First-principles data

Formula & Symmetry & Functional & Result \\
\hline
Ba$_4$Ge$_2$O & No. 11 & r²SCAN & mean Bader basin volume (Ba) 33.1 Å³; mean Bader basin volume (Ge) 46.8 Å³; mean Bader basin volume (O) 17.9 Å³ \\
Pb(HF)$_2$(AsF$_6$)$_2$ & No. 2 & r2SCAN+rVV10 & mean Bader basin volume (Pb) 20.3 Å³; mean Bader basin volume (As) 5.1 Å³; mean Bader basin volume (H) 1.0 Å³; mean Bader basin volume (F) 14.6 Å³ \\
ScHf7Zr2 & Cmmm & r²SCAN & mean Bader basin volume (Sc) 13.0 Å³; mean Bader basin volume (Hf) 24.0 Å³; mean Bader basin volume (Zr) 22.1 Å³ \\
K$_2$Na$_2$Sn$_3$S$_8$ & No. 15 & r2SCAN+rVV10 & mean Bader basin volume (K) 20.8 Å³; mean Bader basin volume (Na) 10.0 Å³; mean Bader basin volume (Sn) 17.0 Å³; mean Bader basin volume (S) 33.5 Å³ \\
La3IrC4 & C2/m & r²SCAN & mean Bader basin volume (La) 22.0 Å³; mean Bader basin volume (Ir) 23.1 Å³; mean Bader basin volume (C) 13.9 Å³ \\
CeB$_4$ & No. 127 & r²SCAN & mean Bader basin volume (Ce) 17.8 Å³; mean Bader basin volume (B) 8.7 Å³ \\
Sr$_2$PtGa$_3$ & No. 187 & r²SCAN & mean Bader basin volume (Sr) 20.2 Å³; mean Bader basin volume (Pt) 33.2 Å³; mean Bader basin volume (Ga) 25.6 Å³ \\
Y$_4$PdSe$_3$ & No. 65 & r²SCAN & mean Bader basin volume (Y) 16.1 Å³; mean Bader basin volume (Pd) 33.6 Å³; mean Bader basin volume (Se) 32.1 Å³ \\
C$_{28}$H$_{24}$Co$_2$N$_6$O$_{12}$ & No. 2 & r2SCAN+rVV10 & mean Bader basin volume (N) 12.9 Å³; mean Bader basin volume (H) 4.5 Å³; mean Bader basin volume (Co) 10.9 Å³; mean Bader basin volume (C) 8.9 Å³; mean Bader basin volume (O) 16.9 Å³ \\
RbNaCd$_3$S$_4$ & No. 8 & r2SCAN+rVV10 & mean Bader basin volume (Rb) 28.8 Å³; mean Bader basin volume (Na) 10.0 Å³; mean Bader basin volume (Cd) 21.3 Å³; mean Bader basin volume (S) 33.5 Å³ \\
Ta$_2$O$_3$(SO$_3$)$_2$ & No. 14 & r²SCAN & mean Bader basin volume (Ta) 9.2 Å³; mean Bader basin volume (S) 13.4 Å³; mean Bader basin volume (O) 15.0 Å³ \\
NaHf2VF11 & C2/m & r2SCAN+U & mean Bader basin volume (Na) 8.4 Å³; mean Bader basin volume (Hf) 9.4 Å³; mean Bader basin volume (V) 10.6 Å³; mean Bader basin volume (F) 15.7 Å³ \\
V3Fe5B2 & P4/mbm & r²SCAN & mean Bader basin volume (V) 9.4 Å³; mean Bader basin volume (Fe) 11.4 Å³; mean Bader basin volume (B) 7.9 Å³ \\
Er$_2$S$_3$ & No. 62 & r²SCAN & mean Bader basin volume (Er) 14.5 Å³; mean Bader basin volume (S) 25.1 Å³ \\
ZrSeI & No. 59 & r2SCAN+rVV10 & mean Bader basin volume (Zr) 14.5 Å³; mean Bader basin volume (Se) 29.9 Å³; mean Bader basin volume (I) 42.5 Å³ \\
La6Sb3AsP2 & C2/m & r2SCAN+rVV10 & mean Bader basin volume (La) 23.5 Å³; mean Bader basin volume (Sb) 43.0 Å³; mean Bader basin volume (As) 36.5 Å³; mean Bader basin volume (P) 34.9 Å³ \\
Na$_2$In$_3$GaBr$_6$ & No. 12 & r2SCAN+rVV10 & mean Bader basin volume (Na) 9.7 Å³; mean Bader basin volume (In) 30.9 Å³; mean Bader basin volume (Ga) 24.1 Å³; mean Bader basin volume (Br) 39.1 Å³ \\
Ba8P5At & I-4 & r2SCAN+rVV10 & mean Bader basin volume (Ba) 28.8 Å³; mean Bader basin volume (P) 41.1 Å³; mean Bader basin volume (At) 48.0 Å³ \\
Y$_6$ZnSe$_5$ & No. 12 & r²SCAN & mean Bader basin volume (Y) 16.4 Å³; mean Bader basin volume (Zn) 32.8 Å³; mean Bader basin volume (Se) 32.1 Å³ \\
Zr$_2$TiS$_6$ & No. 12 & r2SCAN+rVV10 & mean Bader basin volume (Zr) 12.2 Å³; mean Bader basin volume (Ti) 8.9 Å³; mean Bader basin volume (S) 27.0 Å³ \\
Ag$_7$Se & No. 225 & r²SCAN & mean Bader basin volume (Ag) 17.5 Å³; mean Bader basin volume (Se) 20.2 Å³ \\
Sc$_2$Ga$_3$ & No. 43 & r²SCAN & mean Bader basin volume (Sc) 12.3 Å³; mean Bader basin volume (Ga) 22.3 Å³ \\
LaPd$_2$Au & No. 51 & r²SCAN & mean Bader basin volume (La) 21.1 Å³; mean Bader basin volume (Pd) 17.8 Å³; mean Bader basin volume (Au) 25.6 Å³ \\
Ga$_2$ZrF$_6$ & No. 12 & r2SCAN+rVV10 & mean Bader basin volume (Ga) 22.9 Å³; mean Bader basin volume (Zr) 9.9 Å³; mean Bader basin volume (F) 16.2 Å³ \\